Q: What does HSE06 + SOC give for electron transport in tetragonal Ba2Cu2TeSF2 [P4mm]?
A: The (PF/τ)_max (300 K) is 6.2 ×10¹⁰ W/(m K² s), the (PF/τ)_max (600 K) is 22 ×10¹⁰ W/(m K² s) and the (PF/τ)_max (900 K) is 42 ×10¹⁰ W/(m K² s).